First-principles data

Pd<sub>2</sub>Ca<sub>3</sub>BaO<sub>6</sub> [C2] by MACE-MPA-0 (machine-learned potential) → highest zone-center phonon frequency of the computed cell 571.9 cm^-1
Hg<sub>3</sub>BeTe<sub>2</sub>S<sub>2</sub> [Cmm2] by PBEsol → highest zone-center phonon frequency of the computed cell 535.6 cm^-1
Ru<sub>3</sub>NbTa<sub>2</sub>GeSi<sub>2</sub> [Amm2] by PET-MAD-S 1.6 (machine-learned potential) → highest zone-center phonon frequency of the computed cell 402.1 cm^-1
Au<sub>5</sub>Ag<sub>3</sub>Ca<sub>2</sub>P<sub>4</sub> [Pm] by PET-MAD-S 1.6 (machine-learned potential) → highest zone-center phonon frequency of the computed cell 310.2 cm^-1
CsK3In6 [I4mm] by PET-OMat-S (machine-learned potential) → highest zone-center phonon frequency of the computed cell 183.6 cm^-1
Sn4Te3Se [Pm-3m] by PBEsol (remark: doubtful: differences from other cells or methods may come from unequal k-meshes, smearings or other settings) → highest zone-center phonon frequency of the computed cell 96.62 cm^-1
tetragonal TiInAgCu2Se4 [P-42m] by MACE-MPA-0 (machine-learned potential) → highest zone-center phonon frequency of the computed cell 291.5 cm^-1
Bi3SbW2O12 [Cm] by PET-OMAD-S (machine-learned potential) → highest zone-center phonon frequency of the computed cell 866.1 cm^-1
BaCaIr2O8 [C2] by MACE-MPA-0 (machine-learned potential) → highest zone-center phonon frequency of the computed cell 655.2 cm^-1
In<sub>4</sub>Au<sub>2</sub>Cu<sub>2</sub>AgPd<sub>3</sub> [P3m1] by SevenNet-0 (machine-learned potential) → highest zone-center phonon frequency of the computed cell 155.7 cm^-1
In<sub>2</sub>GaScN<sub>4</sub> [Pm] by r2SCAN → highest zone-center phonon frequency of the computed cell 637.6 cm^-1
Sr2NH [P-3m1] by PBEsol → highest zone-center phonon frequency of the computed cell 708.5 cm^-1
Sn3Te2S4, sheet by r2SCAN → highest zone-center phonon frequency of the computed cell 320.4 cm^-1
YLuTa2O8 [I-4] by MACE-MPA-0 (machine-learned potential) → highest zone-center phonon frequency of the computed cell 787.7 cm^-1
Mg<sub>2</sub>Pb<sub>3</sub>BaF<sub>12</sub> [Amm2] by SevenNet-0 (machine-learned potential) → highest zone-center phonon frequency of the computed cell 506.3 cm^-1
PtRaBr<sub>5</sub>Cl [Cm] by PET-MAD-S 1.6 (machine-learned potential) → highest zone-center phonon frequency of the computed cell 271.0 cm^-1, RaPtCl<sub>6</sub>–RaPtBr<sub>6</sub> mixing energy (R-3m endmembers as reference) 3.284 meV/atom
Tl<sub>2</sub>PdBr<sub>5</sub>Cl [I4mm] by PBEsol → highest zone-center phonon frequency of the computed cell 317.4 cm^-1
Pb<sub>7</sub>SnS<sub>2</sub>Se<sub>4</sub>Te<sub>2</sub> [I4/mmm] by PBEsol → highest zone-center phonon frequency of the computed cell 196.4 cm^-1
Ga<sub>2</sub>Hf<sub>6</sub>N [P-3m1] by PBEsol → highest zone-center phonon frequency of the computed cell 521.8 cm^-1
NaKCs<sub>6</sub>S<sub>4</sub> [I-42m] by PET-MAD-S 1.6 (machine-learned potential) → highest zone-center phonon frequency of the computed cell 179.1 cm^-1
SnTiPb<sub>2</sub>O<sub>6</sub> [I4mm] by MACE-MPA-0+D3(BJ) (machine-learned potential) → highest zone-center phonon frequency of the computed cell 752.5 cm^-1
Cs4F3Br [Pmmm] by PET-MAD-S 1.6 (machine-learned potential) → highest zone-center phonon frequency of the computed cell 198.5 cm^-1
Pb<sub>2</sub>AuPt<sub>5</sub>La<sub>8</sub> [Fmm2] by PET-OMAD-S (machine-learned potential) → highest zone-center phonon frequency of the computed cell 142.7 cm^-1, La<sub>4</sub>Au<sub>3</sub>Pb–La<sub>4</sub>Pt<sub>3</sub>Pb mixing energy (Pmm2 endmembers as reference) 4.249 meV/atom
SnAuAgS<sub>2</sub>Te [Cc] by PET-OMAD-S+D3(BJ) (machine-learned potential) → highest zone-center phonon frequency of the computed cell 406.8 cm^-1